Computed values

HSE predicts that Rb$_2$PbSeSO$_6$ (space group R-3m) (at the lattice parameters of Rb$_2$CdSeSO$_6$) has a calculated smallest direct gap of 4.847 eV. SevenNet-0 (machine-learned potential) gives HfSnSi$_2$O$_8$ (space group Immm) a lowest optical phonon at the zone centre (negative if imaginary) of 57.55 cm⁻¹. GGA-PBE predicts that WCo$_3$ (space group Pmmm) (AFM, alternating (110) planes) has a density of states within about 0.4 eV of the Fermi level of 1.281 states/eV per atom and a largest spin moment on one atom of 0.972 μB. r²SCAN predicts that MgPbO$_2$ (space group P4mm) has a hole mass (harmonic mean over directions) of 1.300 m_e. GGA-PBEsol predicts that InGaB2N4 (space group Pm) has a volume of 10 Å³ per atom. GGA-PBEsol predicts that SnGeSi$_2$O$_8$ (space group Immm) (under +4.5% shear between [001] and [100]) has a hole mass (harmonic mean over directions) of 1.307 m_e, an energy relative to the unstrained cell of 6.213 meV/atom and a shear stress of 4.734 GPa. DFT-LDA gives KGe$_3$P$_3$ (space group Pmc2$_1$) a volume of 24 Å³ per atom. mBJ gives MnCdTe$_2$ (space group R3m) (remark: not the ground state) a largest spin moment on one atom of 4.422 μB. PBE+D3(BJ) predicts that CdTe (cadmium telluride) (space group P6$_3$/mmc) has a mean Fermi velocity of 4.584 10⁵ m/s. GGA-PBEsol gives a sheet of W$_4$Se$_7$S a calculated smallest direct gap of 1.653 eV. SevenNet-0+D3(BJ) (machine-learned potential) gives GaAl2PAs2 (space group P3m1) (at 1 GPa) a volume of 22 Å³ per atom. GGA-PBE predicts that chalcopyrite CuInSe2 (space group I-42d) (+3% uniaxial strain along [110]) has a mean transverse strain of -0.936 %. GGA-PBEsol gives a sheet of NiCl$_2$ (nickel chloride) (strained +2.4% along both in-plane axes) an ionization potential of 6.5 eV. GGA-PBEsol predicts that IrAl$_3$ (space group R-3m) has a density of states within about 0.2 eV of the Fermi level of 0.397 states/eV per atom and a mean Fermi velocity of 6.329 10⁵ m/s. MACE-MPA-0 (machine-learned potential) predicts that HfZrO$_4$ (HZO) (space group P-4m2) (remark: without LO-TO splitting) has a top optical phonon of 630 cm⁻¹. HSE gives InAlAsSb (space group Pmm2) (at the lattice parameters of InGaAsSb) a calculated smallest direct gap of 0.643 eV.